Na2AgPO4 (Pmn21) by HSE06 → net magnetization 0.0 μB/atom
SrY₅P₂S₄ (P3̄m1, no. 164) by PBEsol → net magnetization 0.0 μB/atom
YIn₁₁N₁₂ (P3m1, no. 156) by r2SCAN+rVV10 → net magnetization 0.0 μB/atom
Rb₃BaBi₄O₁₂ (P4/mmm, no. 123) by r2SCAN+rVV10 → net magnetization 0.0 μB/atom
Zn₃SeS₂ (Imm2, no. 44) by r2SCAN → net magnetization 0.0 μB/atom
W₃MoReC₅ (Pm, no. 6) by r2SCAN → net magnetization 0.0 μB/atom
Ag₂MgSiTe₄ (Pmn2₁, no. 31) by r2SCAN → net magnetization 0.0 μB/atom
Ca₃ZnO (Pm3̄m, no. 221) by r2SCAN → net magnetization 0.0 μB/atom
hafnium oxysulfide (R3m, no. 160) by r2SCAN+rVV10 → net magnetization 0.0 μB/atom
SnTa2O6 (C2/c) by r2SCAN → net magnetization 0.0 μB/atom
Sc₂TaB₆ (P6/mmm, no. 191) by r2SCAN → net magnetization 0.0 μB/atom
AgGaTeS (I2₁2₁2₁, no. 24) by r2SCAN → net magnetization 0.0 μB/atom
TlPO3 (P-421c) by r2SCAN → net magnetization 0.0 μB/atom
Li₂Ni₉Si₃O₁₆ (Cm, no. 8) by r2SCAN → net magnetization 0.0 μB/atom
TiIn₂ (P6/mmm, no. 191) by optB86b-vdW → net magnetization 0.3 μB/atom
GaSiS (R3̄m, no. 166) by r2SCAN+D4 → net magnetization 0.0 μB/atom